Calculated properties

| Formula | Space group | System | Theory | Remark | Transition level above the valence band top at a hydrostatic volume change of +1.5% (+4/+2) [eV] | Transition level above the valence band top at +2% biaxial strain in the (001) plane (+4/+2) [eV] | Transition level above the valence band top at +1% strain under uniaxial stress along [100] in the most favourable orientation (+4/+2) [eV] |
|---|---|---|---|---|---|---|---|
| anatase TiO2 | I41/amd | N on O's site next to N on O's site, in its lowest form at each charge | HSE06 | an unsure charge correction; its two charges lie on unlike sites or axes; not checked against measurements | 2.568 | 2.678 | 2.485 |